First-principles data

At the r2SCAN+rVV10 level, Ca8Bi5Te (space group I-4) shows a bismuth 6s occupation number per atom of 1.8, a centre of gravity of the occupied Bi 6s states with respect to the Fermi energy of -9.94 eV, a bismuth 6p occupation number per atom of 4.8, a centre of gravity of the occupied Bi 6p states with respect to the Fermi energy of -1.32 eV, a tellurium 5s occupation number per atom of 1.9 and a centre of gravity of the occupied Te 5s states with respect to the Fermi energy of -11.19 eV.
According to r2SCAN meta-GGA, Bi$_2$O$_2$(BO$_3$) (space group Cmc2$_1$) has an oxygen 2p occupation number per atom of 4.9 and a centre of gravity of the occupied O 2p states with respect to the Fermi energy of -3.07 eV.
According to r2SCAN meta-GGA, Ir2FeGa (space group Fm-3m) has a gallium 4p occupation number per atom of 2.5 and a centre of gravity of the occupied Ga 4p states with respect to the Fermi energy of -5.33 eV.
At the r2SCAN meta-GGA level, Sc$_5$As$_2$ (space group C2/c) shows a scandium 3d occupation number per atom of 1.9, a centre of gravity of the occupied Sc 3d states with respect to the Fermi energy of -1.49 eV, an arsenic 4s occupation number per atom of 1.6, a centre of gravity of the occupied As 4s states with respect to the Fermi energy of -11.74 eV, an arsenic 4p occupation number per atom of 4.1 and a centre of gravity of the occupied As 4p states with respect to the Fermi energy of -3.81 eV.
According to r2SCAN meta-GGA, Ba$_6$Cu$_3$N$_5$ (space group P4$_2$mc) has a barium 5p occupation number per atom of 5.9, an occupied Ba 5p band center relative to the valence band maximum of -13.15 eV, a copper 3d occupation number per atom of 9.5, an occupied Cu 3d band center relative to the valence band maximum of -2.87 eV, a nitrogen 2p occupation number per atom of 4.7 and an occupied N 2p band center relative to the valence band maximum of -1.97 eV.
According to r2SCAN meta-GGA, Ba$_8$RhPt$_2$Au (space group P2/m) has a barium 5p occupation number per atom of 6.0, a centre of gravity of the occupied Ba 5p states with respect to the Fermi energy of -14.13 eV, a rhodium 4d occupation number per atom of 9.1, a centre of gravity of the occupied Rh 4d states with respect to the Fermi energy of -1.63 eV, a platinum 5d occupation number per atom of 9.5 and a centre of gravity of the occupied Pt 5d states with respect to the Fermi energy of -2.87 eV.
At the r2SCAN+rVV10 level, Ra2Cu2PuSe5 (space group C2/m) shows a copper 3d occupation number per atom of 9.7, an occupied Cu 3d band center relative to the valence band maximum of -2.05 eV, a plutonium 6d occupation number per atom of 2.4, a plutonium 5f occupation number per atom of 5.2, an occupied Pu 5f band center relative to the valence band maximum of -1.49 eV and a selenium 4p occupation number per atom of 4.9.
At the r2SCAN+rVV10 level, Ce$_4$SnSe$_3$ (space group I4/mmm) shows a cerium 5d occupation number per atom of 2.0, a cerium 4f occupation number per atom of 1.2, a centre of gravity of the occupied Ce 4f states with respect to the Fermi energy of -0.55 eV, a tin 5s occupation number per atom of 1.3, a centre of gravity of the occupied Sn 5s states with respect to the Fermi energy of -7.14 eV and a tin 5p occupation number per atom of 2.9.